wurtzite AlN (P63mc), Ag on Al's site, charge +1, spin 3/2, about C3v symmetry, nucleus: Al with 4 N at 1.87 to 1.90 Å, 3.13 Å from the atom with the most spin, mean of 3 alike / PBEsol on HSE06 geometries (remark: the isotropic part lacks core polarization) / a_iso(²⁷Al): -3.35 MHz / b(²⁷Al) = (A_∥ − A_iso)/2: 0.50 MHz
θ-Al2O3 (C2/m), N on O's site next to a vacancy of Al, charge 0, spin 1, on the Al site with 4 O at a mean 1.77 Å and the O site with 3 Al at a mean 1.83 Å, about Cs symmetry, nucleus: Al with 4 O at 1.76 to 1.84 Å and 1 N at 2.30 Å, 2.3 Å from the atom with the most spin, mean of 2 alike / r2SCAN on HSE06 geometries (remark: the isotropic part lacks core polarization) / a_iso(²⁷Al): -3.65 MHz / b(²⁷Al) = (A_∥ − A_iso)/2: 1.72 MHz